DFT results

bimolecular gas-phase exchange WOF4 + Si2H6 → WH(O)F3 + SiH3SiH2F by PW6B95-D3(BJ)//ωB97X-D3(BJ) (remark: not checked against measurements) -> reaction enthalpy at 298 K 16.8 kJ/mol
gas-phase reaction Hf(NMe2)4 + HF → HfF(NMe2)3 + HNMe2 by PBE0-D3(BJ) (remark: not checked against measurements) -> reaction enthalpy at 298 K -112.5 kJ/mol, reaction entropy at 298 K and 1 bar 23 J/(mol K)
gas-phase reaction Al(CH3CH(CH2)CH3)2(MeCp) → Al(CH3CH(CH2)CH3)2 + MeCp by CCSD(T)//PBE0-D3(BJ) (remark: not checked against measurements) -> reaction enthalpy at 298 K 333.4 kJ/mol
gas-phase reaction ZrCp2Me2 + H2O → ZrCpMe2(OH) + CpH by CCSD(T)//PBE0-D3(BJ) (remark: not checked against measurements) -> reaction enthalpy at 298 K 45.6 kJ/mol
gas-phase ligand exchange Pt(acac)2 + AlH(CH3)2 → PtH(acac) + Al(acac)(CH3)2, acac: acetylacetonate by PBE0-D3(BJ)//ωB97X-D3(BJ) (remark: not checked against measurements) -> reaction enthalpy at 298 K -93.5 kJ/mol
the gas-phase reaction Hf(CH3O)3Cp + SiF(OH)(OSiH3)2 → Hf(OSiF(OSiH3)2)(CH3O)3 + CpH, second reactant: a molecular model of a silanol beside a fluoride; surface modeled: silica by r2SCAN-D4//ωB97X-D3(BJ) (remark: not checked against measurements) -> reaction enthalpy at 298 K -21.8 kJ/mol
the gas-phase insertion MoH2Cp2 + SiCl2 → MoH(SiHCl2)Cp2 by r2SCAN-D4//ωB97X-D3(BJ) (remark: the same calculation in ωB97M-V missed its lab check on transition metals' reaction enthalpies) -> reaction enthalpy at 298 K -218.5 kJ/mol
the gas-phase reaction SnF4 + H2S → SnF3(SH) + HF by CCSD(T)//PBE0-D3(BJ) (remark: not checked against measurements) -> reaction enthalpy at 298 K -30.4 kJ/mol
gas-phase reaction WCl5 + SiH(NH2)3 → WHCl4 + SiCl(NH2)3, second reactant: a molecular model of a hydride on nitride; surface modeled: silicon nitride by ωB97M-V//ωB97X-D3(BJ) (remark: not checked against measurements; strong spin-orbit coupling is left out) -> reaction enthalpy at 298 K -38.6 kJ/mol, Gibbs energy of reaction at 100 °C and 1 bar -46.3 kJ/mol, Gibbs energy of reaction at 200 °C and 1 bar -48.4 kJ/mol, Gibbs energy of reaction at 300 °C and 1 bar -50.5 kJ/mol, Gibbs energy of reaction at 400 °C and 1 bar -52.6 kJ/mol
gas-phase reaction BiH2(NEt2) → BiH + HNEt2 by r2SCAN-D4//PBE0-D3(BJ) (remark: not checked against measurements; spin-orbit coupling is treated only roughly) -> reaction enthalpy at 298 K -27.8 kJ/mol
gas-phase reaction Al(N(CH3)2)2(acac) → Al(CH3C(O)CHC(CH2)O)(N(CH3)2) + HN(CH3)2, acac: acetylacetonate by r2SCAN+rVV10//PBE0-D3(BJ) (remark: not checked against measurements) -> reaction enthalpy at 298 K 190.6 kJ/mol
gas-phase reaction BiF3 + H2O → BiF2(OH) + HF by ωB97M-V//PBE0-D3(BJ) (remark: not checked against measurements) -> reaction enthalpy at 298 K 27.5 kJ/mol, Gibbs energy of reaction at 298 K and 1 bar 26 kJ/mol, Gibbs energy of reaction at 500 K and 1 bar 25 kJ/mol, Gibbs energy of reaction at 700 K and 1 bar 24 kJ/mol
gas-phase oxidative addition Ir(acac)(cod) + HCl → IrH(acac)(cod)Cl, acac: acetylacetonate, cod: 1,5-cyclooctadiene by PBE0-D3(BJ)//ωB97X-D3(BJ) (remark: the same calculation in ωB97M-V missed its lab check on transition metals' reaction enthalpies) -> reaction enthalpy at 298 K -55.9 kJ/mol
the gas-phase reaction SiMe(OMe)3 + HF → SiMeF(OMe)2 + MeOH by r2SCAN-D4//PBE0-D3(BJ) (remark: not checked against measurements) -> reaction enthalpy at 298 K -45.5 kJ/mol
the gas-phase reaction CH3CH(CH3)CH(CH3)CH3 → CH3C(CH3)C(CH3)CH3 + H2 by ωB97M-V//PBE0-D3(BJ) (remark: not checked against measurements) -> reaction enthalpy at 298 K 117.1 kJ/mol
gas-phase reaction ScCp2Cl → ScCp2 + Cl by RPBE//PBE0-D3(BJ) (remark: not checked against measurements) -> reaction enthalpy at 298 K 444.3 kJ/mol